Computed values

Within PBEsol, the (110) surface of W2MoGe2Si4 (space group I4mm) (6.9 Å film) is found to have a surface formation energy of 2.29 J/m^2.
Within rev-vdW-DF2, the (100) surface of NaO (space group Immm) (12.5 Å film) (remark: doubtful: it includes the strain energy of another functional's geometry) is found to have a surface formation energy of 0.72 J/m^2.
Within HSE06, a (0001)-oriented trigonal Ca<sub>2</sub>RuZn<sub>6</sub> surface (space group P-3m1) (film 5.8 angstroms in thickness) (remark: doubtful: it includes the strain energy of another functional's geometry) is found to have a surface formation energy of 0.76 J/m^2.
a (010)-oriented orthorhombic MgCd<sub>2</sub>SSe<sub>2</sub> surface (space group Cmc2<sub>1</sub>) (film 10.9 angstroms in thickness) was studied in HISS (remark: doubtful: it includes the strain energy of another functional's geometry), where its surface formation energy equals 0.42 J/m^2.